Q: What does GGA-PBE give for CuZnO2 (P3m1) (at 12 GPa) (remark: doubtful: it includes the strain energy of another functional's geometry)?
A: The enthalpy relative to the Cm structure is -12.09 meV/atom.

Task: estimate the GGA-PBEsol result for high-temperature clinoenstatite (MgSiO3) (C2/c) (at 2.5 GPa).
Answer: enthalpy relative to the Cm structure -304.1 meV/atom